Cs2LiRhF6 in P-3m1, #164 | GGA-PBEsol | isotropic shear modulus μ (Hill approximation): 9.24 GPa | Hill Young's modulus EH: 24.71 GPa | elastic tensor component C11: 44.11 GPa | elastic tensor component C12: 19.04 GPa | elastic tensor component C13: 9.78 GPa
Sc5C in R-3m, #166 | PET-OMAD-S (machine-learned potential) | isotropic shear modulus μ (Hill approximation): 31.15 GPa | Hill Young's modulus EH: 79.20 GPa | elastic tensor component C11: 121.8 GPa | elastic tensor component C12: 38.90 GPa | elastic tensor component C13: 26.07 GPa | elastic tensor component C33: 98.96 GPa
MgZn3STe3 in Pmm2, #25 | GGA-PBEsol | isotropic shear modulus μ (Hill approximation): 20.81 GPa | Hill Young's modulus EH: 54.80 GPa | highest Gamma-point phonon wavenumber of the calculated cell: 284.4 cm^-1 | Poisson's ratio (Hill): 0.317 | polycrystalline P-wave velocity: 3.962 km s⁻¹ | shear sound speed (polycrystalline): 2.052 km s⁻¹
RhAsS in P2_13, #198 | r²SCAN | isotropic shear modulus μ (Hill approximation): 102.3 GPa | Hill Young's modulus EH: 251.7 GPa | elastic tensor component C11: 338.4 GPa | elastic tensor component C12: 63.91 GPa | elastic tensor component C44: 83.94 GPa
YScO3 (yttrium scandate) in R3c, #161 | GGA-PBEsol | isotropic shear modulus μ (Hill approximation): 74.46 GPa | Hill Young's modulus EH: 192.8 GPa | elastic tensor component C11: 300.9 GPa | elastic tensor component C12: 148.6 GPa | elastic tensor component C13: 95.85 GPa
Cd5ZnSe2Te4 in P3m1 | PET-OMAD-S (machine-learned potential) | isotropic shear modulus μ (Hill approximation): 14.55 GPa | Hill Young's modulus EH: 39.33 GPa | elastic tensor component C11: 67.36 GPa | elastic tensor component C12: 33.90 GPa | elastic tensor component C13: 30.41 GPa | elastic tensor component C33: 74.23 GPa
CsHgBrICl in P21/m | PET-MAD-S 1.6 (machine-learned potential) | isotropic shear modulus μ (Hill approximation): 3.46 GPa | Hill Young's modulus EH: 8.84 GPa | highest Gamma-point phonon wavenumber of the calculated cell: 235.7 cm^-1 | Poisson's ratio (Hill): 0.279 | polycrystalline P-wave velocity: 1.596 km s⁻¹ | shear sound speed (polycrystalline): 0.884 km s⁻¹
Mg2TaN3 in C2/m, #12 | PET-OMAD-S (machine-learned potential) | isotropic shear modulus μ (Hill approximation): 138.7 GPa | Hill Young's modulus EH: 333.9 GPa | Poisson's ratio (Hill): 0.204 | polycrystalline P-wave velocity: 7.165 km s⁻¹ | shear sound speed (polycrystalline): 4.368 km s⁻¹ | θD from elastic constants: 659.3 K
KAlS2 in I-4m2 | MACE-MPA-0 (machine-learned potential) | isotropic shear modulus μ (Hill approximation): 20.93 GPa | Hill Young's modulus EH: 53.53 GPa | elastic tensor component C11: 102.7 GPa | elastic tensor component C12: 6.20 GPa | elastic tensor component C13: 18.14 GPa | elastic tensor component C33: 74.03 GPa
Ti4W5 in P-3m1 | PET-OMat-S (machine-learned potential) | isotropic shear modulus μ (Hill approximation): 30.51 GPa | Hill Young's modulus EH: 86.58 GPa | elastic tensor component C11: 216.5 GPa | elastic tensor component C12: 150.3 GPa | elastic tensor component C13: 155.8 GPa | elastic tensor component C33: 250.1 GPa
Mg3BN3 (magnesium boron nitride) in P4/mmm, #123 | GGA-PBEsol | isotropic shear modulus μ (Hill approximation): 51.74 GPa | Hill Young's modulus EH: 135.8 GPa | elastic tensor component C11: 281.7 GPa | elastic tensor component C12: 23.37 GPa | elastic tensor component C13: 51.79 GPa
Al4PAs3 in P-4m2, #115 | PET-OMAD-S (machine-learned potential) | isotropic shear modulus μ (Hill approximation): 37.19 GPa | Hill Young's modulus EH: 94.96 GPa | elastic tensor component C11: 128.5 GPa | elastic tensor component C12: 29.96 GPa | elastic tensor component C13: 54.25 GPa | elastic tensor component C33: 103.9 GPa
Cs3Bi3Se5S in Cm, #8 | PET-OMAD-S (machine-learned potential) | isotropic shear modulus μ (Hill approximation): 17.27 GPa | Hill Young's modulus EH: 44.04 GPa | highest Gamma-point phonon wavenumber of the calculated cell: 197.2 cm^-1 | energy relative to the composition-weighted average of CsBiSe2 and CsBiS2 in their R3m forms: 1.151 meV/atom | Poisson's ratio (Hill): 0.275 | polycrystalline P-wave velocity: 2.998 km s⁻¹
CuGa3P2Te2 in P-4m2, #115 | PET-OMat-S+D3(BJ) (machine-learned potential) | isotropic shear modulus μ (Hill approximation): 33.10 GPa | Hill Young's modulus EH: 85.20 GPa | elastic tensor component C11: 113.4 GPa | elastic tensor component C12: 34.64 GPa | elastic tensor component C13: 51.86 GPa | elastic tensor component C33: 96.23 GPa
Y2Si3 in Imm2, #44 | MACE-MPA-0 (machine-learned potential) | isotropic shear modulus μ (Hill approximation): 45.72 GPa | Hill Young's modulus EH: 114.6 GPa | Poisson's ratio (Hill): 0.253 | polycrystalline P-wave velocity: 5.821 km s⁻¹ | shear sound speed (polycrystalline): 3.347 km s⁻¹ | θD from elastic constants: 399.1 K
Hg3STe2 in P6_3mc, #186 | GGA-PBEsol | isotropic shear modulus μ (Hill approximation): 12.82 GPa | Hill Young's modulus EH: 35.11 GPa | elastic tensor component C11: 61.28 GPa | elastic tensor component C12: 38.98 GPa | elastic tensor component C13: 31.78 GPa | elastic tensor component C33: 77.96 GPa